First-principles data

r2SCAN meta-GGA run on ScCoBC [Pmm2], 2 + 2 superlattice finished: enthalpy of formation = -0.35 eV per atom
DFT (PBEsol) run on LaZnAlGaGe [P4mm], 1 + 1 superlattice finished: enthalpy of formation = -0.48 eV per atom
SevenNet-0 (machine-learned potential) run on W2Co5Ir5 [Pmmm], 1/1 superlattice finished: enthalpy of formation = -0.11 eV per atom
HSE06 hybrid DFT run on LiLa2AuO2TeS [Pmm2], 1/1 superlattice (remark: doubtful: it includes the strain energy of another functional's geometry) finished: enthalpy of formation = -2.29 eV per atom
PET-OMAD-S (machine-learned potential) run on PtSe2 [Pa-3] finished: enthalpy of formation = -0.24 eV per atom
HSE06 hybrid DFT run on BaSr3In4As4 [I4mm] finished: enthalpy of formation = -0.80 eV per atom
HSE06 hybrid DFT run on Zr2PtCo3Ge4 [P-4m2] finished: enthalpy of formation = -0.45 eV per atom
r2SCAN meta-GGA run on Sn6TeSe [Pmmm], 1/1 superlattice finished: enthalpy of formation = -0.07 eV per atom
TM run on Ti3Zn [Pm-3m] (remark: doubtful: it includes the strain energy of another functional's geometry) finished: enthalpy of formation = -0.11 eV per atom
PET-MAD-S 1.6 (machine-learned potential) run on NbAsP [P2/c], 2/2 superlattice finished: enthalpy of formation = -0.67 eV per atom
MACE-MPA-0 (machine-learned potential) run on U2CuAuSn2 [P-3m1], 2/2 superlattice finished: enthalpy of formation = -0.11 eV per atom
r2SCAN meta-GGA run on V5Cu [P4/mmm] finished: enthalpy of formation = 0.05 eV per atom
r2SCAN meta-GGA run on La2PdPtGa2N2 [P2_1/m], 2/2 superlattice finished: enthalpy of formation = -1.14 eV per atom
DFT-LDA run on AuAlZn [P4/mmm], 4/4 superlattice (remark: doubtful: it includes the strain energy of another functional's geometry) finished: enthalpy of formation = -0.18 eV per atom
vdW-DF3-opt2 run on HfZr2AlN [Cmcm] (remark: doubtful: it includes the strain energy of another functional's geometry) finished: enthalpy of formation = -1.08 eV per atom
r2SCAN meta-GGA run on Mg2Pd3Au3 [Pmm2], 1 + 1 superlattice finished: enthalpy of formation = -0.48 eV per atom
DFT (PBEsol) run on Ni2Pd2Si [Cmm2], 2 + 2 superlattice finished: enthalpy of formation = -0.31 eV per atom
optB88-vdW run on AgCu2 [Cmcm] (remark: doubtful: it includes the strain energy of another functional's geometry) finished: enthalpy of formation = 0.10 eV per atom
HSE06 hybrid DFT run on KRbCu2C4 [P4/mmm], 1/1 superlattice finished: enthalpy of formation = 0.24 eV per atom
r2SCAN meta-GGA run on Mo4IrRhCo2 [P4/nmm], 2/2 superlattice finished: enthalpy of formation = -0.03 eV per atom
PET-OMat-S (machine-learned potential) run on IrCo4Ni [C2] finished: enthalpy of formation = 0.02 eV per atom
mBEEF run on Ca2Pb2AsP [P4mm] finished: enthalpy of formation = -0.77 eV per atom
PBEsol+D3(BJ) run on LaAlTeSe [Pm], 1 + 1 superlattice (remark: doubtful: it includes the strain energy of another functional's geometry) finished: enthalpy of formation = -1.12 eV per atom
r2SCAN+rVV10 run on HfTiPd2Ni2Al2 [Pmn21], 2 + 2 superlattice (remark: doubtful: it includes the strain energy of another functional's geometry) finished: enthalpy of formation = -0.69 eV per atom
SevenNet-0 (machine-learned potential) run on Mo4Ir2PtAg [Pmm2] finished: enthalpy of formation = -0.17 eV per atom
HSE06 hybrid DFT run on Th2SnPbS6 [Pm], 1 + 1 superlattice finished: enthalpy of formation = -1.48 eV per atom
PET-OMat-S (machine-learned potential) run on Mn3Fe3Ge2 [Pmmn], 2/2 superlattice finished: enthalpy of formation = -0.11 eV per atom
DFT-LDA run on Ir2SnGe [P-6m2], 1/1 superlattice (remark: doubtful: it includes the strain energy of another functional's geometry) finished: enthalpy of formation = -0.09 eV per atom
r2SCAN+D3(BJ) run on Co2AsTe2, two-dimensional (2D) nanosheet finished: enthalpy of formation = -0.12 eV per atom
rVV10 run on CoNi3Se2S2 [Cmm2], 1/1 superlattice finished: enthalpy of formation = -0.34 eV per atom
SevenNet-l3i5 (machine-learned potential) run on RbCu2Cl2I [P21/m] (remark: doubtful: it relaxed to a cell whose proportions differ from the given one's by over 8%) finished: enthalpy of formation = -0.92 eV per atom
DFT (PBEsol) run on CuAgAlFeS4 [I-4], 1/1 superlattice (remark: not the ground state) finished: enthalpy of formation = -0.50 eV per atom